Calculated properties

amorphous Ta2O5 with 4.7×10¹⁴ OH/cm², reaction Mo(C6H6)2 → Mo(C6H6)* + C6H6, in-plane cell area 1.27 nm²
functional: r2SCAN+rVV10
remark: a structure isn't fully relaxed; one patch of a glass that a learned potential made; the slab has a lower form
r(Mo–O) for the bond formed, product structure: 2.09 angstrom

dissociation step C2(a) → 2 C(a) on CoSi(100) with an outermost layer of Co and Si atoms
functional: optB88-vdW//rev-vdW-DF2
remark: not checked against measurements; the surface itself rearranges
energy change of the surface reaction, each species adsorbed on its own: 1.04 eV

gas-phase reaction InCl2(OtBu) → InCl2(OH) + Me2C=CH2
functional: ωB97M(2)//PBE0-D3(BJ)
remark: not checked against measurements
298 K reaction enthalpy: 67.7 kJ mol⁻¹

YAl3N4 (Cm), P_{N}, ordered alloy structure, 2a position with 4 bonds to Al averaging 2.02 Å in the host, μ − μ(element) = 0 eV for P and 0 eV for N
functional: r2SCAN with HSE06 band edges
remark: not converged with the cell's size; not checked against measurements
defect formation energy at the valence band maximum (q = -1): 5.25 eV